We ran SevenNet-0 (machine-learned potential) on Au3PSe4 (space group #121) (remark: without LO-TO splitting) and found that its highest phonon wavenumber at q = 0 (without LO–TO splitting) is 267 cm⁻¹.